ScInO3 (P63/mmc) (on the lattice of ScGaO3) was studied in vdW-DF-cx, where its theoretical band-gap energy equals 2.66 eV. Hf2 Mo1 O8 Zr1 (No. 38) was studied in PET-OMat-S (machine-learned potential), where its Hill-averaged shear modulus GH equals 92.29 GPa, its E_VRH equals 235.6 GPa, its VRH Poisson's ratio equals 0.276, its vL (polycrystal) equals 5.951 km/s, its speed of sound (shear waves, polycrystal) equals 3.309 km/s and its Debye temperature (elastic) equals 492.8 K. Within r²SCAN, hexagonal perovskite RbNiCl3 is found to have a theoretical band-gap energy of 2.24 eV. Within PBEsol, Al4 Ni1 Pt3 (No. 146) (biaxially strained by -0.5% in the (0001) plane) (remark: without LO-TO splitting) is found to have an ω_max(Γ) of 378 cm⁻¹. Ge1 O4 Zr1 (No. 166) was studied in r²SCAN, where its theoretical min. direct gap equals 2.564 eV. Mo1 Se4 W1 (No. 187) (biaxially strained by +1.5% in the (0001) plane) was studied in PBE+D3(BJ), where its energy relative to the unstrained structure equals 5.922 meV/atom and its avg. in-plane stress (+ = tension) equals 3.219 GPa. Within SevenNet-l3i5+D3(BJ) (machine-learned potential), Mg3 O4 Zn1 (No. 123) is found to have a cell volume per atom of 9.5 Å³ per atom. Within PBEsol, CoSi (F-43m) is found to have an enthalpy of formation of 0.38 eV atom⁻¹. In the lab, CoSi (P213) shows a formation enthalpy of -100.4 kJ/mol (298 K). Au6SbAsO8 (P23) was studied in MACE-MPA-0 (machine-learned potential), where its enthalpy of formation equals -0.30 eV atom⁻¹. Al1 Sb1 (biaxially strained by +3% in the (001) plane) was studied in SevenNet-0 (machine-learned potential), where its energy relative to the unstrained structure equals 9.844 meV/atom and its avg. in-plane stress (+ = tension) equals 1.726 GPa. GeSi5N8 (R-3m) was studied in HSE06@PBE, where its theoretical min. direct gap equals 3.749 eV. Within PBEsol, Ca1 F2 (No. 225) (+2.4% (001) biaxial strain, out-of-plane dimension fixed) is found to have an energy relative to the unstrained structure of 9.334 meV/atom and an avg. in-plane stress (+ = tension) of 4.580 GPa. pyrochlore Y2Mn2O7 (non-spin-polarized) was studied in r²SCAN (remark: doubtful: it includes the strain energy of another functional's geometry), where its energy relative to the FM-initialized state equals 2298 meV per Mn atom. Ge3 O8 Ti1 (No. 65) was studied in PBE (remark: doubtful), where its a equals 8.633 Å, its unit-cell parameter b equals 10.04 Å and its Ge-site bond length averaged over the 8 nearest neighbours equals 2.202 Å. Within PBEsol, Al1 Co1 Pt1 Ti1 (No. 99) (in the TiRuPtAl lattice) (remark: doubtful) is found to have a c-axis unscreened plasma energy of 2.817 eV and a bulk resistivity × MFP, c direction of 19.22 10⁻¹⁶ Ω m². Within PET-OMAD-S (machine-learned potential), Sr (No. 12) is found to have a Debye temperature (elastic) of 132.4 K. In the lab, Sr (fcc, Fm-3m) shows a Debye temperature of 150 K.